Computed values

Ta [Im-3m], Ag on Ta's site | RPBE (remark: the same calculation in PBEsol missed its lab check) | relaxation volume ΔV_rel -0.6 Å^3 | biaxial strain coefficient of the formation energy, (110) plane, tensile strain positive 7 meV/% | strain derivative of the defect formation energy under uniaxial tension along [100] 2 meV/%
AlHBr on the (110) surface of tungsten | rev-vdW-DF2 (remark: this method missed its lab check; some starts fell apart, so it may be short-lived) | E_f relative to Al(s) and HBr(g) -3.03 eV
reaction MoCp(CO)2(NO)* → MoCp(CO)2* + NO* on Mo(110) precovered with 1.1 (Cp) per nm², slab cell with a surface area of 1.75 nm² | r2SCAN+rVV10//rev-vdW-DF2 (remark: the same calculation in rev-vdW-DF2 missed its lab check on clean surfaces' barriers; only an estimate, as no saddle converged) | saddle-point energy with respect to the gaseous reactant -6.30 eV
CrB-type SiY | RPBE (remark: not checked against measurements) | EPC constant λ 0.255 | λ_tr along the a axis 0.281 | transport electron-phonon coupling constant λ_tr along b 0.266 | transport electron-phonon coupling strength λ_tr for current along c 0.315 | logarithmically averaged phonon energy ħω_log 21.6 meV
alpha-Al2O3, point defect P_Al, charge -3, spin 1/2, about C1 symmetry, nucleus: O with 4 Al at 1.83 to 2.00 Å, 2.82 Å from the atom with the most spin | HSE (remark: this charge is never the stable one) | ¹⁷O isotropic hyperfine coupling constant -55.6 MHz | anisotropic ¹⁷O hyperfine coupling constant b (A∥ = a + 2b) -6.35 MHz | ¹⁷O nuclear quadrupole coupling e²Qq/h 2.18 MHz | η_Q 0.15 | integrated spin magnetization in the atom's Voronoi volume 0.061 electrons | spin-up minus spin-down s occupation in the atom's PAW sphere 0.006 electrons
ScSi [Cmcm], point defect V_Sc | r²SCAN | defect relaxation volume (96-site supercell) -1.3 Å^3
hydroxylated (-111) surface of monoclinic ZrO2, with 4.5 bridging OH groups per nm², reaction O-H* + Ru(tmm)(CO)3 → O-Ru(CO)3(tmm·H)* (Ru(tmm)(CO)3 = tricarbonyl(trimethylenemethane)ruthenium) at a full inhibitor layer of (dimethylamino)trimethylsilane (bound by SiMe3(NMe2) + H* → SiC3H9* + C2H7N; 3.0 per nm²), 1.33 nm² slab cell, gas phase at 10 Pa | transition-state theory on rev-vdW-DF2//r2SCAN+rVV10 (remark: not checked against measurements; from a constrained structure, not a true saddle; with estimated vibrations) | common logarithm of the forward reaction rate coefficient (per second, from the adsorbed state) at 250 °C -28.3
single Sn-for-Rh substitution 0.5 Å deep in Si-terminated RhSi(011) (MnP prototype), unit cell with b < a < c, Sn leaves the site during geometry optimization | RPBE on rescaled rev-vdW-DF2 geometries (remark: the same calculation in rev-vdW-DF2 missed its lab check on pure metals) | formation energy of substitutional Sn on the Rh site (relative to bulk solid α-Sn and Rh) 1.41 eV
non-crystalline In-Ga oxide of metal composition In:Ga = 3:1, In atom (bonded to 5 O; 3.16 Å from the defect) at an O vacancy holding two H (charge +2; as one H on metal and a hydroxyl; the missing O was bonded to 3 In; nearest metals In at 1.8 Å, In at 2.2 Å, In at 2.3 Å, In at 3.7 Å and In at 3.7 Å) | LAK on r2SCAN geometries (remark: such values missed their lab check, which had only other elements; a learned potential made the glass) | ¹¹⁵In C_Q -414 MHz
sinoite (N2OSi2), point defect Ge_Si, charge -1, spin 1/2, about C1 symmetry, nucleus: Si with 1 O at 1.64 Å and 3 N at 1.67 to 1.73 Å, 3.01 Å from the atom with the most spin | r2SCAN on HSE06 geometries (remark: this charge is never the stable one; the isotropic part lacks core polarization) | ²⁹Si isotropic hf coupling (A_xx + A_yy + A_zz)/3 7.24 MHz | anisotropic ²⁹Si hyperfine constant b (A∥ = a + 2b) -1.19 MHz
monoclinic HfO2(-111) hydroxylated to 2.3 bridged and 2.3 terminal OH groups/nm², F atom (in F5Mo; bonded to Mo, and to Hf of the surface; one of 3 alike) of the adsorbed product of the step O-H* + MoF6 → O-MoF5* + HF, surface coverage 0.76 nm⁻² | PBEsol ΔSCF on r2SCAN+rVV10 geometries (remark: not checked against measurements; the product may have lower forms) | F 1s core-level shift (CLS) from the line of F bound to Mo in gas-phase MoF6 -3.18 eV
amorphous InGaZnO4 generated with a cooling rate of 270 K/ps, O atom (bonded to 1 In and 2 Ga; 3.44 Å from the defect) at interstitial H (charge -1; as a hydroxyl; nearest metals Ga at 2.5 Å, Ga at 2.6 Å, Zn at 2.6 Å, In at 2.7 Å and Ga at 2.8 Å) | r²SCAN (remark: not checked against measurements; a learned potential made the glass; it may ionize in a larger cell; metals trap two of the electrons, and in HSE06 such forms are almost never as stable as charge +1; includes a lasting rearrangement of the glass; without the cell's charged background, about 0.2 eV higher per unit of positive charge; with the core hole its sign may differ) | initial-state contribution to the O 1s binding energy shift from the average over O atoms in the defect-free film 0.07 eV | ΔE_B(O 1s, initial state) with respect to the same site in the defect-free cell 0.04 eV